W4Ag (I4/mmm) was studied in EAM (force field), where its lowest Γ-point phonon frequency excluding acoustic modes (imaginary reported as negative) equals 105.4 cm⁻¹.